Simulation summary

- HfCpCl adsorbed on Si-terminated HfSi(210) (axes b < c < a): rev-vdW-DF2 Hf-Cl bond length within the adsorbate 2.48 Å